Calculated properties

HSE gives Ca3GaO in Pm-3m (+1.6% biaxial strain in the (001) plane) (remark: doubtful: the k-mesh, or the interpolation on it, may be too coarse; without LO-TO splitting) a highest zone-center phonon of 307 cm⁻¹.
r²SCAN gives Ti2GeC MAX phase in P6_3/mmc, no. 194 (remark: without LO-TO splitting) a highest zone-center phonon of 627 cm⁻¹.